surface reaction CH2CHCCH_ads → CH2CHCC_ads + H_ads on single-crystal Mo(321); optB88-vdW//rev-vdW-DF2 (remark: the same calculation in rev-vdW-DF2 missed its lab check); energy barrier for the surface reaction from the adsorbed initial state 0.94 eV; ETS relative to the gas-phase reactant -3.81 eV
the reaction RuOF* → RuF* + O* on Ru(0001) precovered with 5.9 N per nm², 1.02 nm² cell; r2SCAN+rVV10//rev-vdW-DF2 (remark: the same calculation in rev-vdW-DF2 missed its lab check on clean surfaces' barriers); energy barrier for the surface reaction from the adsorbed initial state 0.28 eV; Ea,rev (from separately adsorbed products) 0.64 eV; change in transition-state energy from the clean surface, with both energies relative to the gas 1.00 eV
the reaction HCOOH* → COOH* + H* on Rh(211); optB88-vdW//rev-vdW-DF2 (remark: the same calculation in rev-vdW-DF2 missed its lab check); energy barrier for the surface reaction from the adsorbed initial state 0.23 eV; ETS relative to the gas-phase reactant -0.80 eV